DFT results

[vdW-DF3-opt1] HfTa4Nb5 (P4/mmm), (101) surface, d_slab = 12.9 Å (remark: doubtful: it includes the strain energy of another functional's geometry): γ_surf = 2.54 J/m²